Computed values

When Sr4Pt2Ag (R-3m) is calculated with DFT (r2SCAN), the reflectance (450 nm) is 36 %, the reflectance (550 nm) is 50 %, the reflectance (633 nm) is 51 % and the reflectance (650 nm) is 48 %.